Calculated properties

compound  symmetry  functional  result
tetragonal Rh₄La₂GeSb₃  P4̄m2  r2SCAN  N(EF) with SOC 0.52 per eV per atom
monoclinic calcium magnesium iridium oxide Ca₂MgIrO₆  C2/m  r2SCAN  dNN(Ir–O) 1.92 Å; dNN(Mg–O) 2.03 Å; dNN(Ca–O) 2.32 Å
RbK2AgO2  Pnnm  r2SCAN  oxygen 2p occupation number per atom 5.3; centre of gravity of the occupied O 2p states with respect to the top of the valence band -1.11 eV
ThPuS4  P4/mmm  r2SCAN  enthalpy of formation -2.05 eV/atom
tetragonal intermetallic Ca₂Au₂Bi  P4/mbm  r2SCAN+rVV10  volume-normalised absorption cross-section of a small spherical particle in water over 400–700 nm 24 μm²/μm³; volume-normalised absorption cross-section of a small spherical particle in water over 700–1350 nm 4.0 μm²/μm³
hexagonal intermetallic Y₄Mg₃  P6/mmm  r2SCAN  volume-normalised absorption cross-section of a small spherical particle in water over 400–700 nm 33 μm²/μm³; volume-normalised absorption cross-section of a small spherical particle in water over 700–1350 nm 6.8 μm²/μm³
Cr2SiO6  Pnnm  HSE06  calculated bandgap 0.74 eV
monoclinic strontium copper germanide Sr₃CuGe₃  C2/m  r2SCAN  mean atoms-in-molecules (AIM) basin volume for Sr 20.7 Å^3; mean atoms-in-molecules (AIM) basin volume for Cu 21.9 Å^3; mean atoms-in-molecules (AIM) basin volume for Ge 33.5 Å^3
orthorhombic strontium gallium sulfide  Cccm  r2SCAN  average electron effective mass 0.49 m_0
rhombohedral barium zirconium sulfide Ba₃Zr₂S₆  R3̄c  r2SCAN+rVV10  interband ε2 at 0.5 eV 24; interband ε2 at 0.75 eV 8.1; interband ε2 at 1 eV 3.3; interband ε2 at 1.25 eV 1.4; interband ε2 at 1.5 eV 0.76; interband ε2 at 2 eV 0.58
monoclinic intermetallic HgSn₂Bi₂  C2/m  r2SCAN+rVV10  hyperbolic bandwidth 0.00 eV; average interband contribution to Im(ε) in the 800–2500 nm range 63
BaPdBi2  Cmmm  r2SCAN+rVV10  average interband contribution to Im(ε) in the 800–2500 nm range 31